{"formula": "RbKSrCr2O8", "sg": "R3m", "case": "+1.5% biaxial strain in the (0001) plane", "xc": "HLE16", "remark": "doubtful", "CBM effective mass [m_0]": 5.22}
{"formula": "CoAg", "sg": "P3m1, No. 156", "xc": "PBEsol", "density ρ [g/cm3]": 10.14, "mean NN distance [Å]": 2.522, "lattice constant a [Å]": 2.680, "length of lattice vector c [Å]": 8.786, "mean bond length between the Ag site and its 12 nearest neighbours [Å]": 2.756}
{"formula": "cuprite (Cu₂O)", "case": "under +2.25% shear between [110] and [001]", "xc": "BEEF-vdW", "harmonic mean of the directional hole effective masses [m_0]": 0.571, "strain energy per atom [meV per atom]": 0.214, "shear stress σ_s [GPa]": 0.223, "expt.": "unstrained Cu2O (Pn-3m): hole mass 0.56 m_e"}
{"formula": "C₁₀H₄N₄S₄", "sg": "P2₁/c, No. 14", "case": "external pressure of 2 GPa", "xc": "rVV10", "CBM effective mass [m_0]": 2.74}
{"formula": "CoPtNi₂Ge₂", "sg": "P4mm, No. 99", "xc": "PBEsol+DMFT", "calculated energy band gap [eV]": 0.0}
{"formula": "Sn₃ZrS₄Se₄", "sg": "P2/m, No. 10", "xc": "r2SCAN+D3(BJ)", "density ρ [g/cm3]": 5.013, "mean NN distance [Å]": 2.616, "lattice constant a [Å]": 6.103, "lattice parameter b [Å]": 3.737, "length of lattice vector c [Å]": 12.95, "angle between the a and c axes of the conventional cell [°]": 91.28}
{"formula": "C₂H₆Cl₅TaS", "sg": "Cmc2₁, No. 36", "xc": "r2SCAN+D3(BJ)", "remark": "doubtful", "harmonic mean of the directional hole effective masses [m_0]": 6.702}
{"formula": "LuS2", "sg": "P21/c", "xc": "r2SCAN", "formation enthalpy [eV per atom]": -1.9}
{"formula": "anti-CdI2-type Ta₂C", "case": "(101̄0) in-plane biaxial strain of -1.5%", "xc": "PBEsol", "calculated energy band gap [eV]": 0.0, "expt.": "unstrained Ta2C (P-3m1): band gap 0 eV (a metal, no gap)"}
{"formula": "MgCdSe2", "sg": "Amm2", "case": "+1% biaxial strain in the (100) plane, other dimensions held", "xc": "SOGGA", "calculated lowest direct band-gap energy E_dir [eV]": 1.407}
{"formula": "HfTa₂C", "sg": "Cmcm, No. 63", "xc": "SevenNet-l3i5 (machine-learned potential)", "V/N [Å3/atom]": 16}
{"formula": "PdCu", "sg": "P4/mmm, No. 123", "case": "lattice parameters set to AuCu values", "xc": "WC", "DOS within ~0.2 eV of E_F [states/eV per atom]": 0.692, "Fermi velocity averaged over the Fermi surface [10⁵ m/s]": 4.602}